Simulation summary

orthorhombic Pb3ZnSe2Te2 (Amm2) by r²SCAN+rVV10 → ΔEf -0.51 eV per atom
orthorhombic BeZn2Te3 (Imm2) by r²SCAN → ΔEf -0.52 eV per atom
hexagonal ordered K2NaAs0.5Sb0.5 (P-6m2) by LDA → ΔEf -0.45 eV per atom
tetragonal Rh6ZnAgGa4 (I4/mmm) by optB88-vdW (remark: doubtful: it includes the strain energy of another functional's geometry) → ΔEf -0.45 eV per atom
monoclinic In2AlAs2Sb (Cm) by GGA-PBEsol → ΔEf -0.19 eV per atom
monoclinic Ba4SbI5 (C2/m) by PET-OMat-S (machine-learned potential) → ΔEf -1.74 eV per atom
cubic ZrCu2Ge (Fm-3m) by LDA → ΔEf -0.17 eV per atom
hexagonal ordered SrAg3Al1.5Ga0.5 (P-6m2) by LDA (remark: doubtful: it includes the strain energy of another functional's geometry) → ΔEf -0.27 eV per atom